Simulation summary

We ran PBEsol on WTe2MoO12 [P4/mmm, no. 123] (remark: doubtful: the cell and its end members may not have kept one structure) and found that its mixing energy relative to W3MoO12 and Te3MoO12 in the P4/mmm structure is -28.61 meV per atom.